Relaxed structures from a DFT study of these cases:
- an N vacancy with added F near the interface of Si3N4 on the polar faces of Al0.25Ga0.75N
- an N vacancy near the interface of Si3N4 on the polar faces of Al0.25Ga0.75N

They can include metastable forms and reference structures, such as a clean host or a free molecule. Learned potentials proposed many of the starting structures, and made any amorphous part.

A periodic cell (Al20FGa55H21N145Si50), relaxed in r2SCAN:
292
Lattice="11.4786 0 0 -0.4415 11.4701 0 -0.3003 -0.2072 23.7841" pbc="T T T"
H 7.301 10.311 0.016
N 10.2 1.198 0.471
N 0.043 6.631 0.531
N 9.174 4.407 0.674
N 6.996 1.976 0.779
N 3.833 2.713 0.833
N 0.75 3.522 0.834
N 6.094 5.023 0.764
N 2.133 8.895 0.835
N 10.57 9.679 0.816
N 4.307 11.078 0.776
N 1.642 0.414 0.94
N 3.108 5.803 0.941
N 8.31 7.369 0.915
N 5.252 8.039 0.908
N 7.478 10.419 1.004
Ga 8.747 2.496 1.241
Al 0.411 1.676 1.349
Ga 10.147 7.856 1.329
Al 9.259 10.966 1.314
Ga 6.544 0.272 1.42
Ga 3.365 0.891 1.437
Ga 5.694 3.184 1.394
Ga 10.952 4.872 1.395
Ga 7.84 5.571 1.443
Al 4.771 6.266 1.448
Ga 1.796 7.045 1.366
Al 0.848 10.185 1.409
Ga 2.582 4.095 1.453
Ga 6.995 8.629 1.542
Ga 3.91 9.327 1.493
N 9.241 10.93 3.231
N 0.37 1.747 3.267
N 8.803 2.509 3.251
N 10.975 4.84 3.307
N 10.116 7.837 3.288
N 0.874 10.07 3.319
N 6.543 0.198 3.369
N 3.503 0.948 3.382
N 5.676 3.315 3.353
N 2.588 4.049 3.4
N 7.839 5.542 3.365
N 4.84 6.322 3.369
N 1.749 7.106 3.365
N 6.963 8.607 3.45
N 3.912 9.313 3.419
Ga 1.697 0.438 3.919
Ga 10.111 1.233 3.943
Ga 7.011 2.006 3.93
Al 3.056 5.822 3.918
Ga 10.562 9.643 3.931
Ga 3.917 2.747 3.984
Ga 0.817 3.51 3.96
Ga 9.213 4.281 3.952
Al 6.104 5.05 3.974
Ga -0.019 6.603 3.987
Ga 8.348 7.337 3.977
Al 5.233 8.072 4.014
Al 2.151 8.85 3.993
Ga 7.471 10.427 3.974
Ga 4.359 11.137 4.032
N 3.022 5.833 5.843
N 1.713 0.447 5.892
N 10.115 1.212 5.897
N 7.008 1.947 5.902
N 3.919 2.739 5.926
N 0.794 3.53 5.914
N 9.27 4.291 5.903
N 6.135 5.034 5.86
N -0.008 6.547 5.937
N 8.36 7.352 5.913
N 5.217 8.12 5.895
N 2.184 8.844 5.895
N 10.556 9.64 5.883
N 7.445 10.443 5.928
N 4.391 11.12 5.983
Al 6.57 0.202 6.534
Ga 8.783 2.487 6.514
Ga 5.693 3.251 6.534
Ga 2.591 4.039 6.513
Al 11.005 4.79 6.517
Ga 7.899 5.556 6.51
Ga 4.799 6.308 6.514
Al 1.745 7.084 6.485
Ga 10.138 7.862 6.537
Ga 7.004 8.63 6.518
Al 3.915 9.356 6.52
Ga 3.474 0.953 6.561
Ga 0.404 1.723 6.557
Ga 0.849 10.133 6.557
Ga 9.236 10.9 6.558
N 6.562 0.203 8.438
N 11.022 4.771 8.409
N 1.763 7.081 8.371
N 3.95 9.317 8.408
N 3.446 0.988 8.525
N 0.44 1.678 8.527
N 8.784 2.487 8.458
N 5.662 3.278 8.495
N 2.64 3.988 8.471
N 7.865 5.56 8.452
N 4.862 6.3 8.47
N 10.149 7.892 8.476
N 6.982 8.607 8.467
N 0.867 10.173 8.533
N 9.245 10.889 8.516
Ga 9.232 4.299 9.023
Ga 0 6.583 9.025
Al 5.247 8.075 9.024
Ga 10.111 1.217 9.121
Ga 7.007 1.986 9.096
Al 3.928 2.744 9.097
Ga 0.871 3.495 9.117
Al 6.145 5.027 9.055
Ga 3.055 5.794 9.074
Ga 8.376 7.367 9.065
Ga 2.181 8.841 9.108
Ga 7.453 10.397 9.096
Ga 4.334 11.12 9.063
Al 1.742 0.435 9.171
Ga 10.588 9.653 9.234
N 9.23 4.305 10.947
N 0.071 6.583 10.932
N 5.223 8.069 10.906
N 3.937 2.749 10.997
N 6.186 5 10.957
N 3.024 5.802 11.015
N 8.44 7.417 10.988
N 4.283 11.034 11.005
N 1.716 0.436 11.102
N 10.085 1.279 11.07
N 7.062 1.971 11.067
N 0.855 3.454 11.11
N 2.206 8.786 11.073
N 7.445 10.402 11.058
N 10.595 9.705 11.261
Ga 11.018 4.826 11.498
Ga 6.483 0.159 11.597
Al 8.803 2.578 11.588
Ga 5.7 3.226 11.63
Ga 7.926 5.648 11.551
Ga 4.823 6.253 11.553
Ga 6.988 8.59 11.56
Al 3.944 9.252 11.601
Ga 3.505 0.959 11.7
Al 0.375 1.684 11.653
Al 1.749 7.032 11.659
Ga 2.625 4.032 11.766
Ga 10.257 7.831 11.825
Ga 9.149 10.995 11.773
Ga 0.966 10.095 11.869
H 0.233 1.515 13.232
H 3.771 1.138 13.296
N 6.068 0.008 13.421
N 8.883 3.018 13.39
N 10.847 5.151 13.42
N 6.752 8.281 13.435
F 9.1 8.851 13.423
N 8.247 5.955 13.459
N 4.973 6.069 13.459
N 1.537 7.056 13.539
N 2.923 4.224 13.646
N 3.991 8.694 13.567
N 5.551 3.141 13.717
N 8.979 0.07 13.806
N 1.496 9.782 13.824
H 0.015 4.483 13.866
Si 9.191 4.637 13.925
H 6.519 3.377 13.962
Si -0.142 6.837 13.954
Si 8.182 7.577 14.002
H 4.242 9.618 13.957
Si 5.348 7.591 14.065
Si 4.515 4.62 14.209
H 0.422 2.631 14.303
Si 2.362 8.328 14.322
Si 5.535 1.34 14.425
H 9.28 11.05 14.354
Si 6.925 11.224 14.496
Si 8.777 1.777 14.566
N 0.528 3.365 15.017
N 7.199 1.419 15.146
Si 2.146 3.884 15.116
Si 0.851 10.601 15.106
N 1.492 0.803 15.364
N 10.625 10.663 15.522
N 9.189 4.37 15.587
N 3.343 2.729 15.711
N 8.421 7.897 15.687
N 4.612 0.453 15.765
N 10.044 1.859 15.766
N -0.412 6.833 15.771
N 5.633 7.658 15.77
N 6.551 10.194 15.785
N 4.677 4.826 15.941
Si 10.584 3.472 16.021
N 2.766 8.056 16.025
Si -0.144 0.827 16.119
Si 2.985 1.17 16.145
H 9.062 5.162 16.203
N 1.925 5.257 16.223
Si 6.978 8.608 16.297
Si 9.787 7.603 16.696
Si 4.507 3.341 16.843
Si 4.326 7.935 16.774
N 1.241 10.036 16.75
Si 5.228 10.872 16.779
H 6.385 2.062 16.915
Si 0.469 5.786 16.949
Si 3.41 5.391 17.047
Si -0.41 10.219 17.144
N 11.047 4.235 17.45
N 4.208 9.587 17.398
Si 2.466 9.181 17.45
N 5.665 2.361 17.58
H 6.784 6.054 17.672
N -0.184 0.336 17.848
N 2.559 1.35 17.793
N 10.256 8.928 17.768
N 9.375 6.451 17.894
N 6.826 0.125 18.028
N 4.02 6.695 17.956
N 7.05 8.771 18.004
N 3.457 4.004 18.052
H 1.993 0.618 18.196
N 0.581 6.769 18.398
H 8.721 2.157 18.51
Si 7.909 6.005 18.619
Si 7.345 10.365 18.73
Si 2.64 2.732 18.794
Si 10.044 3.901 18.893
Si 5.896 1.282 19.008
N 9.621 2.222 18.979
N 8.335 4.444 19.176
Si 10.546 6.524 19.183
N 2.081 8.855 19.186
Si 10.334 0.696 19.272
N 8.952 10.679 19.353
Si 10.082 9.3 19.478
Si 6.476 8.126 19.57
Si 4.244 6.278 19.674
N 4.959 -0.055 19.812
N 1.263 3.029 19.819
Si 1.575 7.272 19.772
N 10.911 4.998 19.911
N 3.781 2.31 19.986
N 5.4 4.909 20.014
N 2.529 5.861 20.116
N 7.482 6.864 20.082
N 9.878 7.771 20.144
N 4.869 7.924 20.124
N 6.381 2.489 20.221
N 6.618 9.755 20.169
Si 7.092 4.06 20.282
N 2.12 0.32 20.368
N -0.055 9.893 20.435
Si 1.693 10.065 20.435
Si 1.099 4.66 20.458
Si 4.875 3.375 20.609
Si 3.753 0.746 20.653
Si 4.76 9.74 20.655
Si 1.106 1.599 20.908
H -0.417 10.708 20.948
N 10.966 0.937 20.993
Si 8.681 7.372 21.307
N 0.682 7.375 21.398
H 0.135 8.235 21.358
N 3.118 9.88 21.529
Si 7.244 10.093 21.766
N 8.352 0.282 22.017
N 7.339 4.328 22.024
N 0.755 4.832 22.172
N 9.534 6.034 22.208
N 8.193 8.745 22.162
N 4.058 0.942 22.331
N 4.499 3.649 22.268
N 5.515 10.145 22.258
H 7.551 0.823 22.364
Si 9.794 1.256 22.372
N 1.656 2.299 22.392
N 10.098 3.037 22.374
H 5.461 6.141 22.395
Si -0.176 6.247 22.491
Si 8.949 4.407 22.681
Si 5.758 4.751 22.795
Si 4.037 10.828 22.81
Si 3.414 2.414 22.897
Si 0.361 3.353 22.894
H 1.91 8.672 23.597
H 10.22 9.451 23.576
H 7.954 7.318 23.687
H 4.983 7.892 23.671

A periodic cell (Al20FGa55H21N145Si50, charge +1, net moment 1 μB), relaxed in r2SCAN:
292
Lattice="11.4786 0 0 -0.4415 11.4701 0 -0.3003 -0.2072 23.7841" pbc="T T T"
H 7.271 10.319 0.016
N 10.188 1.198 0.471
N 0.032 6.63 0.538
N 9.165 4.407 0.678
N 6.982 1.98 0.779
N 3.823 2.714 0.833
N 0.74 3.521 0.837
N 6.082 5.026 0.765
N 2.118 8.897 0.836
N 10.555 9.68 0.816
N 4.296 11.078 0.775
N 1.628 0.415 0.943
N 3.093 5.804 0.944
N 8.297 7.37 0.916
N 5.237 8.041 0.906
N 7.462 10.422 1.002
Ga 8.733 2.497 1.237
Al 0.396 1.677 1.349
Ga 10.132 7.857 1.327
Al 9.243 10.967 1.308
Ga 6.529 0.277 1.417
Ga 3.352 0.892 1.433
Ga 5.68 3.187 1.392
Ga 10.942 4.872 1.397
Ga 7.827 5.571 1.441
Al 4.756 6.269 1.444
Ga 1.783 7.048 1.368
Al 0.832 10.186 1.407
Ga 2.57 4.096 1.452
Ga 6.98 8.631 1.537
Ga 3.895 9.329 1.49
N 8.784 2.515 3.249
N 9.223 10.937 3.229
N 0.351 1.754 3.267
N 10.959 4.846 3.31
N 10.097 7.842 3.291
N 0.855 10.075 3.32
N 6.522 0.206 3.367
N 3.486 0.954 3.38
N 5.657 3.321 3.352
N 2.57 4.055 3.401
N 7.82 5.547 3.366
N 4.819 6.328 3.368
N 1.729 7.112 3.368
N 6.943 8.613 3.448
N 3.892 9.32 3.417
Ga 1.679 0.445 3.908
Ga 10.092 1.242 3.933
Ga 6.992 2.013 3.922
Ga 9.197 4.286 3.944
Al 3.037 5.828 3.914
Ga 10.542 9.649 3.923
Ga 3.898 2.753 3.979
Ga 0.799 3.517 3.957
Al 6.082 5.056 3.966
Ga -0.038 6.609 3.985
Ga 8.327 7.343 3.97
Al 5.211 8.078 4.006
Al 2.132 8.855 3.988
Ga 7.45 10.435 3.959
Ga 4.339 11.143 4.025
N 2.996 5.843 5.845
N 1.691 0.461 5.886
N 10.094 1.228 5.89
N 6.985 1.959 5.898
N 3.895 2.75 5.925
N 0.772 3.542 5.917
N 9.25 4.3 5.9
N 6.105 5.042 5.855
N -0.033 6.559 5.944
N 8.334 7.362 5.915
N 5.187 8.129 5.889
N 2.161 8.852 5.894
N 10.533 9.652 5.882
N 7.419 10.457 5.917
N 4.366 11.13 5.981
Al 6.544 0.215 6.522
Ga 0.382 1.735 6.547
Ga 8.758 2.499 6.503
Ga 5.668 3.259 6.525
Ga 2.569 4.049 6.508
Al 10.982 4.8 6.512
Ga 7.871 5.556 6.486
Ga 4.772 6.318 6.505
Al 1.721 7.095 6.482
Ga 10.113 7.874 6.523
Ga 6.971 8.647 6.49
Al 3.89 9.367 6.513
Ga 0.832 10.148 6.534
Ga 9.206 10.919 6.531
Ga 3.451 0.964 6.552
N 6.535 0.218 8.431
N 10.996 4.79 8.417
N 7.829 5.556 8.431
N 1.729 7.094 8.38
N 6.938 8.63 8.443
N 3.918 9.331 8.406
N 3.422 1.002 8.521
N 0.416 1.696 8.525
N 8.757 2.504 8.451
N 5.634 3.286 8.491
N 2.614 4.003 8.473
N 4.83 6.313 8.47
N 10.11 7.911 8.485
N 0.851 10.195 8.516
N 9.208 10.919 8.491
Ga 9.202 4.31 9.012
Al 6.108 5.032 9.043
Ga -0.029 6.595 9.004
Ga 8.302 7.366 8.984
Al 5.212 8.089 9.013
Ga 10.086 1.241 9.104
Ga 6.98 1.999 9.086
Al 3.902 2.756 9.092
Ga 0.85 3.508 9.113
Ga 3.028 5.806 9.074
Ga 2.155 8.859 9.101
Ga 7.423 10.412 9.075
Ga 4.308 11.136 9.053
Al 1.722 0.456 9.161
Ga 10.566 9.713 9.156
N 9.206 4.321 10.944
N 6.146 5.009 10.949
N 8.34 7.404 10.912
N 5.193 8.082 10.903
N 3.908 2.764 10.996
N 2.974 5.826 11.022
N -0.006 6.639 10.966
N 7.424 10.412 11.043
N 4.26 11.05 10.999
N 1.69 0.452 11.097
N 10.065 1.3 11.055
N 7.042 1.983 11.063
N 0.827 3.485 11.114
N 2.176 8.803 11.076
N 10.565 9.758 11.209
Ga 10.11 7.914 11.437
Ga 10.985 4.843 11.505
Ga 7.883 5.632 11.539
Ga 6.946 8.609 11.546
Ga 6.459 0.172 11.589
Al 0.352 1.704 11.649
Al 8.782 2.589 11.577
Ga 5.673 3.231 11.627
Ga 4.785 6.268 11.552
Al 3.921 9.273 11.594
Ga 3.482 0.972 11.7
Al 1.709 7.064 11.666
Ga 2.607 4.046 11.775
Ga 9.114 11.036 11.754
Ga 0.951 10.118 11.862
H 0.216 1.516 13.226
H 3.755 1.137 13.291
F 9.337 8.509 13.309
N 6.068 0.001 13.416
N 8.911 3 13.385
N 10.866 5.155 13.44
N 8.254 5.913 13.437
N 6.816 8.293 13.434
N 4.984 6.091 13.457
N 1.547 7.074 13.558
N 4.02 8.716 13.561
N 5.553 3.145 13.713
N 2.927 4.248 13.654
N 8.992 0.031 13.793
N 1.509 9.789 13.817
H 6.525 3.377 13.95
H 0.02 4.442 13.862
Si 9.199 4.611 13.932
H 4.272 9.648 13.939
Si 8.199 7.507 14.01
Si -0.021 6.723 14.14
Si 5.382 7.613 14.06
Si 4.526 4.635 14.21
H 0.438 2.614 14.316
Si 2.398 8.36 14.334
H 9.295 11.017 14.348
Si 5.545 1.337 14.428
Si 6.93 11.211 14.487
Si 8.798 1.756 14.559
N 0.538 3.364 15.014
N 7.218 1.409 15.128
Si 2.162 3.874 15.125
Si 0.863 10.595 15.11
N 1.498 0.797 15.368
N 10.637 10.642 15.527
N 9.207 4.358 15.593
N 3.359 2.72 15.705
N 8.461 7.895 15.674
N 4.627 0.446 15.766
N 10.058 1.842 15.761
N 5.664 7.659 15.763
N 6.57 10.189 15.783
N 4.69 4.824 15.939
N -0.372 6.773 15.86
Si 10.597 3.452 16.033
N 2.793 8.05 16.019
Si -0.136 0.806 16.129
Si 2.995 1.162 16.147
H 9.066 5.14 16.22
N 1.934 5.241 16.241
Si 7.008 8.608 16.299
Si 9.804 7.582 16.73
N 1.259 10.019 16.748
Si 4.522 3.334 16.842
Si 4.353 7.929 16.775
Si 5.246 10.868 16.785
H 6.406 2.059 16.923
Si 0.495 5.724 17.03
Si 3.43 5.386 17.053
Si -0.391 10.201 17.152
N 4.227 9.578 17.399
N 11.057 4.196 17.475
Si 2.486 9.171 17.462
N 5.679 2.356 17.58
H 6.797 6.04 17.676
N 2.563 1.347 17.79
N 10.28 8.908 17.779
N -0.175 0.318 17.853
N 9.382 6.431 17.913
N 6.837 0.119 18.031
N 3.472 3.996 18.049
N 4.038 6.691 17.957
N 7.072 8.763 18.004
H 2.005 0.614 18.2
N 0.593 6.739 18.442
H 8.714 2.134 18.527
Si 7.912 5.988 18.635
Si 7.356 10.359 18.736
Si 2.651 2.727 18.796
Si 10.041 3.875 18.919
Si 5.899 1.275 19.015
N 9.62 2.198 18.985
N 8.339 4.427 19.188
Si 10.549 6.504 19.215
N 2.088 8.844 19.19
Si 10.342 0.679 19.282
N 8.964 10.662 19.355
Si 10.092 9.287 19.491
Si 6.485 8.12 19.575
Si 4.258 6.27 19.683
N 4.963 -0.066 19.81
N 1.278 3.023 19.824
Si 1.589 7.264 19.803
N 10.911 4.974 19.93
N 3.797 2.298 19.976
N 5.409 4.899 20.015
N 2.547 5.855 20.131
N 7.486 6.856 20.089
N 4.878 7.918 20.124
N 6.387 2.476 20.229
N 9.883 7.76 20.158
N 6.624 9.749 20.17
Si 7.095 4.046 20.293
N 2.124 0.315 20.364
N -0.047 9.884 20.442
Si 1.7 10.061 20.438
Si 1.109 4.649 20.473
Si 4.88 3.366 20.612
Si 3.758 0.737 20.652
Si 4.765 9.734 20.659
Si 1.11 1.592 20.912
N 10.971 0.929 20.997
H -0.41 10.697 20.959
Si 8.681 7.366 21.319
N 0.689 7.368 21.415
H 0.145 8.231 21.373
N 3.122 9.875 21.529
Si 7.246 10.089 21.771
N 8.353 0.278 22.01
N 7.335 4.323 22.031
N 0.758 4.827 22.184
N 9.534 6.027 22.214
N 8.194 8.741 22.168
H 7.547 0.825 22.339
N 4.057 0.939 22.33
N 4.494 3.646 22.267
N 5.516 10.143 22.26
Si 9.791 1.253 22.375
N 1.653 2.293 22.396
N 10.094 3.033 22.375
H 5.456 6.14 22.391
Si -0.176 6.241 22.503
Si 8.945 4.402 22.687
Si 5.752 4.751 22.796
Si 4.037 10.826 22.811
Si 3.41 2.411 22.898
Si 0.356 3.347 22.898
H 1.894 8.67 23.598
H 10.204 9.449 23.576
H 7.94 7.319 23.689
H 4.967 7.894 23.669

A periodic cell (Al20FGa55H21N145Si50, charge +2), relaxed in r2SCAN:
292
Lattice="11.4786 0 0 -0.4415 11.4701 0 -0.3003 -0.2072 23.7841" pbc="T T T"
H 7.283 10.323 0.019
N 10.194 1.199 0.476
N 0.039 6.633 0.541
N 9.172 4.409 0.68
N 6.989 1.984 0.778
N 3.833 2.717 0.834
N 0.746 3.522 0.842
N 6.088 5.03 0.765
N 2.125 8.901 0.841
N 10.562 9.683 0.821
N 4.303 11.083 0.774
N 1.635 0.42 0.945
N 3.1 5.808 0.944
N 8.305 7.374 0.919
N 5.244 8.046 0.909
N 7.469 10.425 1.006
Ga 8.738 2.501 1.244
Ga 10.139 7.862 1.333
Al 9.25 10.969 1.316
Ga 6.537 0.282 1.42
Ga 3.359 0.896 1.437
Al 0.404 1.68 1.356
Ga 5.689 3.191 1.397
Ga 10.949 4.874 1.402
Ga 7.834 5.576 1.444
Al 4.762 6.274 1.447
Ga 1.792 7.053 1.373
Al 0.839 10.191 1.412
Ga 2.579 4.1 1.455
Ga 6.987 8.635 1.542
Ga 3.902 9.333 1.492
N 9.23 10.943 3.235
N 0.358 1.761 3.272
N 8.792 2.521 3.252
N 10.966 4.853 3.315
N 10.104 7.849 3.296
N 0.861 10.082 3.326
N 6.53 0.213 3.369
N 3.493 0.961 3.384
N 5.665 3.327 3.356
N 2.578 4.061 3.404
N 7.828 5.554 3.369
N 4.826 6.335 3.371
N 1.736 7.118 3.374
N 3.899 9.327 3.419
N 6.951 8.619 3.453
Ga 1.686 0.453 3.911
Ga 10.099 1.249 3.937
Ga 7 2.02 3.925
Ga 9.204 4.292 3.947
Al 3.044 5.835 3.917
Ga 10.549 9.655 3.927
Ga 3.906 2.76 3.981
Ga 0.807 3.524 3.96
Al 6.09 5.063 3.968
Ga -0.031 6.616 3.988
Ga 8.335 7.349 3.974
Al 5.218 8.085 4.007
Al 2.14 8.863 3.99
Ga 7.457 10.441 3.961
Ga 4.347 11.15 4.026
N 3.003 5.852 5.849
N 1.698 0.471 5.891
N 10.102 1.239 5.896
N 6.995 1.969 5.902
N 3.902 2.76 5.929
N 0.78 3.552 5.921
N 9.258 4.309 5.903
N 6.112 5.051 5.859
N 8.341 7.369 5.922
N 5.195 8.139 5.892
N 2.169 8.863 5.898
N 10.54 9.66 5.89
N 7.426 10.466 5.92
N -0.027 6.569 5.951
N 4.375 11.14 5.984
Al 6.552 0.226 6.521
Ga 3.459 0.974 6.549
Ga 0.39 1.747 6.548
Ga 8.766 2.51 6.507
Ga 5.676 3.267 6.524
Ga 2.575 4.059 6.51
Al 10.988 4.808 6.512
Ga 7.879 5.562 6.486
Ga 4.78 6.328 6.504
Al 1.729 7.106 6.48
Ga 10.118 7.883 6.527
Ga 6.978 8.656 6.487
Al 3.898 9.378 6.512
Ga 0.84 10.158 6.531
Ga 9.213 10.93 6.528
N 6.546 0.232 8.434
N 11.003 4.8 8.42
N 7.836 5.56 8.436
N 1.738 7.11 8.381
N 6.946 8.642 8.444
N 3.927 9.345 8.41
N 3.431 1.015 8.521
N 0.425 1.711 8.532
N 8.767 2.52 8.46
N 5.642 3.294 8.493
N 2.619 4.016 8.482
N 4.837 6.326 8.473
N 10.112 7.921 8.503
N 0.858 10.209 8.521
N 9.215 10.935 8.493
Ga 9.214 4.324 9.025
Al 6.112 5.041 9.037
Ga -0.016 6.599 8.995
Ga 8.296 7.367 8.977
Al 5.221 8.103 9.01
Ga 4.318 11.153 9.046
Ga 10.095 1.256 9.101
Ga 6.992 2.013 9.087
Al 3.91 2.767 9.085
Ga 0.852 3.524 9.12
Ga 3.036 5.821 9.067
Ga 2.163 8.875 9.093
Ga 10.572 9.732 9.142
Ga 7.431 10.425 9.067
Al 1.732 0.472 9.157
N 6.139 5.019 10.944
N 8.333 7.394 10.918
N 5.209 8.102 10.905
N 3.917 2.777 10.994
N 9.223 4.339 10.965
N 2.973 5.851 11.024
N 0.001 6.659 10.959
N 7.436 10.423 11.04
N 4.273 11.071 10.996
N 1.704 0.469 11.099
N 10.08 1.31 11.056
N 7.059 1.999 11.074
N 0.828 3.505 11.136
N 2.187 8.828 11.079
N 10.563 9.764 11.234
Ga 10.103 7.919 11.337
Ga 4.79 6.289 11.538
Ga 6.966 8.622 11.537
Ga 6.474 0.186 11.583
Al 0.362 1.716 11.644
Al 8.806 2.602 11.582
Ga 5.683 3.243 11.62
Ga 10.998 4.876 11.555
Ga 7.871 5.62 11.552
Al 1.704 7.094 11.639
Al 3.937 9.296 11.582
Ga 3.499 0.987 11.691
Ga 2.617 4.062 11.747
Ga 9.123 11.052 11.745
Ga 0.96 10.142 11.855
H 0.241 1.487 13.225
H 3.814 1.166 13.295
N 6.079 -0.01 13.412
N 8.989 2.995 13.393
N 4.984 6.135 13.447
F 9.666 8.045 13.399
N 6.909 8.306 13.435
N 10.818 5.295 13.46
N 8.125 5.818 13.478
N 1.502 7.17 13.548
N 2.945 4.279 13.634
N 4.058 8.752 13.555
N 5.564 3.167 13.712
N 9.011 0.024 13.796
N 1.546 9.846 13.818
Si 9.218 4.623 13.931
H 4.312 9.693 13.913
H 6.534 3.396 13.956
Si 8.223 7.413 14.027
Si 5.431 7.647 14.045
H 0.196 4.098 14.137
Si 4.553 4.668 14.188
H 0.478 2.497 14.309
Si 0.196 6.477 14.299
Si 2.431 8.425 14.333
H 9.307 11.005 14.349
Si 5.542 1.334 14.408
Si 8.816 1.748 14.546
Si 6.942 11.213 14.482
N 0.517 3.385 14.857
N 7.231 1.416 15.105
Si 2.216 3.86 15.092
Si 0.87 10.621 15.115
N 1.47 0.829 15.394
N 9.22 4.362 15.6
N 10.649 10.617 15.55
N 3.348 2.706 15.698
N 8.485 7.882 15.676
N 4.631 0.446 15.763
N 10.077 1.829 15.774
N 5.691 7.664 15.752
N 6.588 10.194 15.781
N 4.666 4.828 15.921
N -0.348 6.772 15.888
N 2.808 8.047 16.004
Si 10.561 3.434 16.055
Si -0.154 0.769 16.178
Si 2.996 1.15 16.16
H 9.078 5.138 16.236
N 1.901 5.235 16.179
Si 7.032 8.614 16.296
Si 9.81 7.58 16.75
N 1.297 10.036 16.747
Si 4.511 3.341 16.837
Si 4.374 7.929 16.76
Si 5.261 10.871 16.783
H 6.403 2.083 16.922
Si 3.413 5.402 17.026
Si 0.494 5.696 17.068
Si -0.352 10.177 17.175
N 4.246 9.573 17.389
N -0.384 4.151 17.474
Si 2.512 9.169 17.47
N 5.666 2.365 17.574
H 6.824 6.028 17.663
N 2.568 1.349 17.796
N 10.313 8.888 17.794
N -0.161 0.291 17.88
N 9.409 6.406 17.915
N 4.027 6.694 17.939
N 6.843 0.126 18.029
N 3.431 4.009 18.019
N 7.093 8.764 18
H 2.042 0.606 18.23
N 0.613 6.716 18.453
H 8.695 2.118 18.606
Si 7.927 5.974 18.637
Si 7.36 10.36 18.738
Si 2.65 2.73 18.8
Si 10.05 3.851 18.943
Si 5.893 1.277 19.014
N 9.635 2.179 18.986
N 8.355 4.413 19.19
Si 10.562 6.493 19.233
N 2.091 8.839 19.188
Si 10.351 0.66 19.309
N 8.97 10.649 19.361
Si 10.1 9.278 19.508
Si 6.497 8.115 19.571
Si 4.269 6.264 19.675
N 4.964 -0.07 19.801
N 1.285 3.017 19.832
Si 1.607 7.258 19.818
N 10.926 4.959 19.929
N 3.818 2.298 19.955
N 5.417 4.891 19.993
N 2.564 5.848 20.137
N 7.497 6.848 20.081
N 4.886 7.911 20.108
N 6.399 2.471 20.225
N 9.89 7.749 20.162
N 6.627 9.745 20.167
Si 7.105 4.04 20.297
N 2.131 0.314 20.362
Si 1.71 10.059 20.443
Si 1.124 4.642 20.488
N -0.037 9.877 20.45
Si 3.765 0.739 20.648
Si 4.891 3.365 20.612
Si 4.772 9.732 20.657
Si 1.116 1.584 20.925
N 10.98 0.916 21.011
H -0.4 10.684 20.977
Si 8.686 7.356 21.325
N 0.697 7.36 21.413
H 0.159 8.226 21.373
N 3.13 9.872 21.526
Si 7.251 10.086 21.772
N 8.359 0.274 22.012
N 7.342 4.322 22.029
N 0.766 4.825 22.19
N 9.544 6.021 22.212
N 8.197 8.735 22.161
H 7.554 0.819 22.345
N 4.066 0.942 22.323
N 4.501 3.647 22.262
N 5.521 10.142 22.255
Si 9.796 1.248 22.392
N 1.662 2.293 22.4
N 10.102 3.029 22.375
H 5.463 6.137 22.381
Si -0.168 6.238 22.515
Si 8.952 4.397 22.692
Si 5.758 4.751 22.8
Si 4.045 10.828 22.812
Si 3.419 2.412 22.902
Si 0.362 3.344 22.906
H 1.901 8.675 23.603
H 10.213 9.454 23.581
H 7.946 7.325 23.692
H 4.975 7.898 23.672
